We ran r2SCAN on the 12 O atoms (those within 4 Å of the defect) at interstitial H (charge -1; as H on metal; nearest metals Ga at 1.6 Å, Ga at 1.8 Å, Ga at 3.3 Å, Ga at 3.3 Å and Ga at 3.4 Å) in non-crystalline Ga2O3 (remark: not checked against measurements; a learned potential made the glass; usually not the lowest form at this charge; without the cell's charged background, about 0.2 eV higher per unit of positive charge) and found that its average initial-state O 1s BE shift vs. the same atoms in the defect-free cell is -0.07 eV.

When the Ta-C pair (Ta_Hf–C_O) in HZO (Pc) (polar orthorhombic phase, Hf and Zr in alternate (001) planes, charge 0, spin 1/2, on the O site with 2 Hf and 1 Zr at a mean 2.11 Å, about C1 symmetry, nucleus: C with 1 Ta at 1.97 Å, 1 Hf at 2.23 Å and 1 Zr at 2.26 Å, part of the defect and with the most spin) is calculated with DD-PBE0 on HSE06 geometries (remark: this charge is never the stable one), the A_iso(¹³C) is 31.5 MHz, the anisotropic ¹³C HFC A_aniso (A∥ = A_iso + 2A_aniso) is 53.3 MHz and the ∫(ρ↑ − ρ↓) dV over the atom's Voronoi cell is 0.668 electrons.